Calculated properties

| Compound | Space group | Case | Method | Remark | Result |
|---|---|---|---|---|---|
| a Si dangling bond (backed by two O and one Si) near the interface of SiO2 on Si(110) | - | 1.4 Å into the amorphous SiO2 from interface 1, total charge 0, reaction: Si-F + H2O → Si-OH + HF | HISS | one path at one site in one model; a route with other bond changes is lower; not checked against measurements | energy of the transition state relative to the neutral passivated site alone and H2O in the gas 1.68 eV |
| non-crystalline In–Ga–Zn oxide with [In]:[Ga]:[Zn] = 3:2:1 | - | O atom (bonded to 3 In and 1 Ga; 3.17 Å from the defect) at an O vacancy (charge +2; the missing O was bonded to 1 In and 2 Ga; nearest metals In at 2.2 Å, Ga at 2.4 Å, Ga at 3.2 Å, In at 3.7 Å and Ga at 3.8 Å) | HSE06 on r2SCAN geometries | such values missed their lab check; a learned potential made the glass | quadrupole coupling C_Q of ¹⁷O 1.49 MHz |
| protonolysis reaction SiBr₃OH(g) + H₂O(g) → SiBr₂(OH)₂(g) + HBr(g) | - | - | PBE0-D3(BJ)//ωB97X-D3(BJ) | the same calculation in ωB97M-V missed its lab check on activation energies; part of the path wasn't followed, so the barrier may be higher | activation enthalpy at 298 K (from separated reactants, singlet path) 50.2 kJ/mol |
| non-crystalline In–Ga–Zn oxide with [In]:[Ga]:[Zn] = 2:3:1 | - | O atom (bonded to 2 Ga and 1 Zn; to 3 Ga and 1 Zn without the defect; 3.29 Å from the defect) at interstitial H (charge -1; as H on metal; nearest metals Zn at 1.6 Å, Ga at 1.7 Å, Ga at 3.2 Å, Ga at 3.5 Å and Zn at 3.6 Å) | HSE06 on r2SCAN geometries | such values missed their lab check; a learned potential made the glass; usually not the lowest form at this charge; the sign means little, as η is near 1 | quadrupole coupling C_Q of ¹⁷O 3.88 MHz |
| BN | F-43m | C on N's site next to Mg on B's site, charge -1, spin 1/2, about C3v symmetry, nucleus: B with 4 N at 1.56 to 1.57 Å, 2.71 Å from the atom with the most spin, mean of 3 alike | r2SCAN on HSE06 geometries | - | quadrupole coupling eQVzz/h of ¹¹B 0.08 MHz; net spin on the atom (in its Voronoi cell) -0.001 electrons |
| Ta₇₂Al₁₈C₁₀ (amorphous) | - | quenched from the melt | r2SCAN on PBEsol geometries | a learned potential made the glass | density of states at the Fermi level 0.62 states/(eV atom) |
| Pt atom dissolved interstitially in amorphous TaN | - | geometry-optimized from the largest cavities, site average | RPBE on r2SCAN geometries | the same calculation in r2SCAN missed its lab check; a learned potential made the glass; other atoms move most in some hops; an estimate, as the glass settled further at some sites; single hops understate the barrier to diffusion | solution energy at the easiest hop's saddle (against bulk Pt) 2.52 eV |
| CoCl₂(101̄4) plus one CoCl₂ unit | - | reaction Co* + Cl* + HBr(g) → CoBr* + HCl(g) at the added Co atom (originally bonded to 4 Cl), periodic surface cell, 1.49 nm² in area | RPBE//r2SCAN+rVV10 | not checked against measurements; its electronic state is in doubt | reaction energy of the ligand's uptake -0.13 eV |
| interstitial H near the a-Al₂O₃/a-SiO₂ interface | - | within amorphous SiO₂, 0.7 Å off interface 1, attached to 1 O in charge state q = +1, to 2 Al in charge state q = -1 | TASK | one site in one model; a metastable level in HSE06; the same calculation in HSE06 missed its lab check | transition level above valence band of amorphous Al2O3 (+1/0) 4.53 eV |
| cubic Ru | Fm3̄m | stretched along [110], otherwise unconstrained | r²SCAN | not checked against measurements; approximate; only a few wavevectors were tested | true stress at the first instability (by a soft phonon) 20.3 GPa; engineering tensile strain at the first instability 4.8 % |
| Si3≡C• adatom over a second-layer C near the polar-face nitrided SiO₂/4H-SiC interface | - | 0.5 Å into the amorphous SiO2 from interface 1, the Si face, (0001), of 4H-SiC against nitrided SiO2, total charge 0, reaction: C-H → bare C + H in a nearby bond | r²SCAN | one path at one site in one model; the same calculation in HSE06 missed its lab check | reaction energy (final less initial state) 4.80 eV |
| clean β-Si₃N₄(0001) surface | - | surface Si atom (bonded to 3 N, and to N of the adsorbate; 0.2 Å below the adsorbate-free surface's top heavy atom; one of 2 alike) beside intact adsorbed Ta(NtBu)(NEt2)3, adsorbate coverage of 0.67 per nm² | r2SCAN on r2SCAN+rVV10 geometries | the surface is metastable, as it has a lower form | Bader charge of Si (ground state) 3.03 e; Bader charge of Si (with the core hole, counting its charge) 2.88 e |
| Rh(acac)(CO)/Rh(100) | - | acac: acetylacetonate | rev-vdW-DF2 | this method missed its lab check | formation energy (against Rh(s), CH4(g), H2O(g) and H2(g)) 4.93 eV |
| lone Zr adatom at a step of V(110) whose edge runs along a close-packed row | - | - | r2SCAN+rVV10 | this method missed its lab check on barriers; the search for paths was incomplete | barrier for descending the step by exchange, from its upper edge 0.784 eV |
| hexagonal Nb1 Si2 | P6₂22 | Co diffusion via vacancies, occupying the Nb lattice site, associated with a missing Nb atom | r²SCAN | - | Bader charge of Co (in the lowest state) -0.14 e; magnetic moment of Co (in the lowest state) 0.25 μB; relaxation volume (in the lowest state) -12.9 Å³; shortest Co-Si distance (in the lowest state) 2.49 Å; shortest Co-Nb distance (in the lowest state) 3.17 Å |
| amorphous gallium-zinc oxide (1:5 Ga:Zn) | - | Zn atom (bonded to 4 O; 3.64 Å from the defect) at interstitial H (charge -1; as H on metal; nearest metals Zn at 1.6 Å, Zn at 1.7 Å, Zn at 3.1 Å, Zn at 3.5 Å and Ga at 3.5 Å) | r²SCAN | such values missed their lab check; a learned potential made the glass; usually not the lowest form at this charge; includes a lasting rearrangement of the glass | quadrupole coupling C_Q of ⁶⁷Zn -15.1 MHz; field-gradient asymmetry η 0.81 |
| one Ne atom on free-standing pristine monolayer InSe | - | - | transition-state theory on RPBE-D3(0) on r2SCAN+rVV10 geometries | not checked against measurements; rough, by a factor of ten or more; no tunnelling | log10 of the rate of crossing the barrier through the sheet in s⁻¹ (per opening, from the gas at 1 bar, 25 °C) -38.4; log10 of the rate of crossing the barrier through the sheet in s⁻¹ (per opening, from the gas at 1 bar, 400 °C) -13.6 |
| Sb_4/4H-SiC(0001) with each topmost Si atom capped by one H | - | lowest-energy geometry found, no chemical reaction with the support | GGA-PBEsol | the same calculation in r2SCAN+rVV10 missed its lab check | binding energy per atom against free atoms (positive if bound) 2.66 eV; energy to split into adsorbed clusters of 2 and 2 atoms 3.49 eV |
| B–O bond scission by HF(aq) in the B(OH)₂-OSi(OH)₃ cluster model of borosilicate glass | - | plus 2 explicit H2O, etchant conc. 1 M, proceeding associatively on a path other than the lowest found | PBE0-D3(BJ)/SMD//B3LYP-D4 | this method missed its lab check | Gibbs energy barrier at 25 °C (largest rise from the reactants or any minimum reached first) 57.8 kJ/mol |
| amorphous indium-gallium oxide (3:1 In:Ga) | - | Ga atom (neighbours O at 1.84, 1.89, 1.96 and 2.04 Å; H at 1.69 Å; nearest metal In at 3.15 Å; 1.69 Å from the defect) at interstitial H (charge -1; as H on metal; nearest metals Ga at 1.7 Å, In at 2.0 Å, Ga at 2.6 Å, In at 3.6 Å and Ga at 3.7 Å) | HSE06 ΔSCF on r2SCAN geometries | not checked against measurements; a learned potential made the glass; usually not the lowest form at this charge; without the cell's charged background, about 0.2 eV higher per unit of positive charge | core-level Ga 2p binding-energy shift (relative to its element's mean in the defect-free film) -0.37 eV |
| H₂O* + I* → HI* + OH* on Mo(110) predosed to 6.2 I per nm² | - | slab area 1.12 × 10⁻¹⁴ cm² per cell | r2SCAN+rVV10//rev-vdW-DF2 | the same calculation in rev-vdW-DF2 missed its lab check on clean surfaces' barriers; the path may rise further; only an estimate, as no saddle converged | activation barrier from the separately adsorbed reactants 1.16 eV; reverse activation barrier from the separately adsorbed products 0.07 eV |
| N_O near the a-HfO₂/a-InGa₃Zn₂O₈ interface | - | 1.1 Å deep in the a-HfO₂ layer measured from interface 1, bonded to 3 Hf | HSE | one site in one model; a metastable level; includes a wider rearrangement of the stack; not converged with the cell's size; this method missed its lab check; includes rebonding | vertical level above valence band of amorphous InGa3Zn2O8 (charge +2 to +1) 4.05 eV; relaxation energy after the vertical transition (charge +2 to +1) 1.65 eV; vertical level above valence band of amorphous InGa3Zn2O8 (charge +1 to +2) 0.70 eV; relaxation energy after the vertical transition (charge +1 to +2) 1.71 eV; mass-weighted displacement ΔQ between the charge states (+2/+1) 20.4 amu^½ Å |
| first intermediate on the reaction profile for Si-Ge bond breaking in water with HF as the etchant (SiGe represented by the SiF₃-Ge(SiH₃)₃ cluster) | - | 3 further explicit waters, etchant at 1 mol/L, associative path; at this point: adduct | B3LYP-D4/C-PCM | - | Si-Ge distance (bond to the leaving group) 2.390 Å |
| surface-hydroxylated m-ZrO₂(1̄11) (4.5 OH_br/nm²) | - | B atom (bonded to 3 F, and to O of the surface) of intact adsorbed BF3, adsorbate coverage of 0.75 per nm² | r2SCAN ΔSCF on r2SCAN+rVV10 geometries | not checked against measurements; a bond of the surface opens | core-level B 1s binding-energy shift (relative to B bonded to 3 F in gaseous BF3) -3.84 eV; initial-state part of the B 1s shift (relative to B bonded to 3 F in gaseous BF3) -1.13 eV; final-state (screening) part of the B 1s shift (relative to B bonded to 3 F in gaseous BF3) -2.71 eV |